HISS run on O vacancy with 2 La in place of Hf and Zr beside it near the interface of orthorhombic Hf0.5Zr0.5O2(100) on amorphous SiO2, located 0.3 Å inside the orthorhombic Hf₀.₅Zr₀.₅O₂ layer from interface 1 (remark: one site in one model; a metastable level in HSE06; the same calculation in HSE06 missed its lab check) finished: (0/-1) charge transition level above the VBM of orthorhombic Hf₀.₅Zr₀.₅O₂ = 5.74 eV, (-1/-2) charge transition level above the VBM of orthorhombic Hf₀.₅Zr₀.₅O₂ = 5.53 eV